DFT results

HSE06@PBE gives the (101) facet of tetragonal TlS (#140) (5.1 Å thick layer) an IP of 5.48 eV.

r2SCAN gives a neutral O vacancy (next to 2 Ge and 1 Ti) in TiGeO4 (P21212) (24-atom cell, from the pure elements) a defect formation energy of 4.35 eV.

HSE06 predicts that the (001) facet of tetragonal mercury phosphide (HgP2) (#96) (19.6 Å thick layer) has an average distance from each atom to its closest neighbor of 2.283 angstrom, a vertical distance between the film's topmost and bottommost nuclei of 17.53 angstrom and a minimum interatomic distance of 2.172 angstrom.

HSE06 predicts that a neutral Rh-on-Co antisite in Y2RhCoC (P4/mmm) (30-atom cell) has a N(E) within ~0.4 eV of EF of 0.388 states/eV per atom.